Calculated properties

- orthorhombic Rb2MoO4 (rubidium molybdate) (Pnma): r²SCAN+U with the gap of HSE06, with independent particles imaginary refractive index k of the film at 193 nm 0.91, real part of the film's complex refractive index at 193 nm 2.60
- MgInAlS4 (P4122): r²SCAN+rVV10 atomic volume 20.2 Å³ per atom
- (001)-oriented monoclinic ordered SnTe0.5S0.5 surface (P21/m): r²SCAN+rVV10 IP 4.16 eV
- DyMn2Si2 (I4/mmm): r2SCAN heat of formation -0.64 eV/atom